Q: What does r2SCAN give for a Ga atom (bonded to 4 O at 1.77 to 1.88 Å) in amorphous Ga-Zn oxide (Ga:Zn = 5:1) (defect-free, quenched sample 3) (remark: such values missed their lab check; a learned potential made the glass)?
A: The quadrupole coupling C_Q of ⁷¹Ga is -25.0 MHz and the field-gradient asymmetry η is 0.30.